- Ba$_4$Pd$_3$ThO$_{12}$ (No. 166): r²SCAN energy above hull 4 meV/atom, cohesive energy 5.19 eV/atom, density 7.05 g/cm³, formation energy with spin-orbit coupling -2.170 eV/atom
- SrCa2VF8 (P2/m): r2SCAN+U elastic constant (C44) 35.3 GPa, elastic constant (C55) 29.6 GPa, elastic constant (C66) 48.4 GPa, elastic constant (C15) -5.5 GPa, elastic constant (C25) 1.4 GPa, elastic constant (C35) -0.1 GPa
- C$_{10}$H$_{12}$AgF$_3$N$_2$O$_2$ (No. 2): r2SCAN+rVV10 volume 9.3 Å³ per atom
- CaMnRhAs2 (I-4m2): r²SCAN states at the Fermi level 0.41 per eV per atom
- CuTe$_2$Br (No. 14): r2SCAN+rVV10 hole density of states mass 3.9 m_e, effective density of valence states at 300 K 1.9e+20 per cm³, distance to the next valence band 0.00 eV
- KRuTeO$_6$ (No. 149): r²SCAN hole mass (in the ab plane) 7.7 m_e
- BaNiSi$_2$ (No. 59): r²SCAN permittivity at 633 nm (ε1) 5.8, permittivity at 633 nm (ε2) 14
- orthorhombic gadolinium orthoaluminate: r²SCAN largest spin moment within a sphere 6.86 μB, best other order less best altermagnet -0.9 meV per magnetic atom; vs experiment: ordered moment = 6.1 μB (for Gd, below 0.83 of the Néel temperature, neutron diffraction)
- Rb2K2V2O7 (C2/m): r²SCAN electron effective mass 5.10 electron masses
- CaY2Te4 (Cmcm): r2SCAN+rVV10 calculated band gap 0.69 eV
- Zr$_{13}$Zn$_2$ (No. 2): r²SCAN mean Bader basin volume (Zr) 22.0 Å³, mean Bader basin volume (Zn) 22.7 Å³
- Li$_4$CaBi$_2$ (No. 166): r2SCAN shifted to the HSE06 gap + spin-orbit coupling refractive index at 589 nm (across c) 4.31, refractive index at 589 nm (along c) 4.76